Simulation summary

WC predicts that Rh₂Al₅ in P6₃/mmc (remark: doubtful: it includes the strain energy of another functional's geometry) has an enthalpy of formation of -0.8 eV per atom.